Rb3Sc(PO4)2 in P-3m1; r2SCAN meta-GGA; static relative permittivity: 10.8
Ga3AlO6 in P-1; r2SCAN meta-GGA; net spin moment: 0.00 Bohr magnetons per atom
Cs4OCl2 in Cmmm; r²SCAN+rVV10; E_form: -1.80 eV atom⁻¹
TiNb4BeZn2 in I4/mcm; DFT (PBEsol); bulk elastic modulus: 159 GPa
CdZn3Sb8O16 in P222; r2SCAN meta-GGA; computed energy band gap: 2.96 eV
SrAcGaTiO6 in F-43m; PBE0; computed energy band gap: 5.63 eV
CuZnVO4 in C2221; r²SCAN+U; density ρ: 4.21 g/cc; decomposition energy (negative if stable): 54 meV atom⁻¹
Mg4Se3S in P63/mmc; HSE06 with spin-orbit coupling where it matters, at 300 K; m*_DOS,e (HSE06): 0.42 mₑ